DFT results

ωB97X-D3(BJ) run on entrance-channel complex of the gas-phase Nb(NH2)2Cl3 + NH3 → Nb(NH2)3Cl2 + HCl protolysis, singlet finished: hydrogen–chlorine distance for the bond that the reaction forms = 2.84 Å, MBO of the H–Cl bond that forms in the reaction = 0.00
ωB97X-D3(BJ) run on first-order saddle point on the gas-phase protolysis pathway from TaH2Cl3 + H2 to TaH3Cl2 + HCl, singlet path finished: H···Cl separation in the nascent bond = 1.32 Å, Mayer bond order of the forming H-Cl bond = 0.85
ωB97X-D3(BJ) run on first-order saddle point on the gas-phase protolysis pathway from Mo(CH3O)Cl4 + CH3OH to Mo(CH3O)2Cl3 + HCl, doublet path finished: H···Cl separation in the nascent bond = 1.42 Å, Mayer bond order of the forming H-Cl bond = 0.68
ωB97X-D3(BJ) run on the transition state of the gas-phase protolysis MoH3Cl + H2 → MoH4 + HCl, triplet path finished: H···Cl separation in the nascent bond = 1.29 Å, Mayer bond order of the forming H-Cl bond = 0.92
ωB97X-D3(BJ) run on TS of the protolysis ScCl3(g) + CH3C(O)OH(g) → Sc(CH3C(O)O)Cl2(g) + HCl(g), singlet path finished: H···Cl separation in the nascent bond = 1.39 Å, Mayer bond order of the forming H-Cl bond = 0.73